Simulation summary

Zn$_{4}$In$_{15}$GaO$_{4}$N$_{16}$ in P1, triclinic, (110) surface / r²SCAN+rVV10 / surface energy: 1.49 J/m2
AgCd$_{4}$O$_{4}$ in I4/m, tetragonal, (310) surface / PBEsol (remark: perhaps lowered by a distortion) / surface energy: 0.55 J/m2
Cu$_{2}$GaBS$_{4}$ in Pna2$_{1}$, orthorhombic, (100) surface / r2SCAN / surface energy: 0.38 J/m2
Cu$_{7}$Ag in Pmmm, orthorhombic, (013) surface / r2SCAN / surface energy: 1.53 J/m2
BaCa4Se5 in R-3m, (10-17) surface / r²SCAN+rVV10 / surface energy: 0.62 J/m2
CsNi$_{2}$P$_{2}$ in I4/mmm, tetragonal, (001) surface, no spin / r2SCAN / surface energy: 0.36 J/m2
Nd$_{2}$Cu$_{3}$Zn$_{3}$Ge$_{3}$ in P$\bar{6}$2m, hexagonal, (10$\bar{1}$0) surface / r2SCAN (remark: perhaps lowered by a distortion) / surface energy: 1.06 J/m2
Cr$_{2}$SiO$_{5}$ in P$\bar{1}$, triclinic, (1$\bar{1}$0) surface / r2SCAN / surface energy: 1.63 J/m2